TPSS predicts that tetragonal sodium lanthanum titanate (P4/mmm) (remark: doubtful) has a direction-averaged hole mass mh (harmonic mean) of 1.242 m0.
LDA predicts that tetragonal PbSnO2 (P4mm) has a direction-averaged hole mass mh (harmonic mean) of 1.979 m0.